Computed values

ordered CsPbBr0.5Cl2.5 [Amm2, no. 38] by HSE06 → calculated E_gap 2.88 eV
B2 Bi1 Li1 O6 [R-3, no. 148] by r²SCAN → calculated E_gap 2.16 eV
F2 H3 K3 O8 S2 [C2, no. 5] by HSE06 → calculated E_gap 7.55 eV
double perovskite Sr2LuNbO6 by r²SCAN → calculated E_gap 3.63 eV
Mn1 O7 P2 [P-1, no. 2] by HSE06 → calculated E_gap 3.60 eV
Cd2 Na3 O6 Pd1 [C2/m, no. 12] by HSE06 → calculated E_gap 0.00 eV
Br6 Cu2 Hg1 [C2/c, no. 15] by r2SCAN+U+rVV10 → calculated E_gap 0.65 eV
Cs3 F7 Ti1 [P4/mbm, no. 127] by r²SCAN → calculated E_gap 3.61 eV
Ag1 Ca1 O2 [Pmma, no. 51] by r²SCAN → calculated E_gap 0.00 eV
AcPuO4(OH)2 [P-1] by r²SCAN → calculated E_gap 2.02 eV
Ag1 Cl6 Cs2 V1 [C2/m, no. 12] by HSE06 → calculated E_gap 2.52 eV
I4 Np1 [C2/c, no. 15] by r2SCAN+rVV10 → calculated E_gap 0.78 eV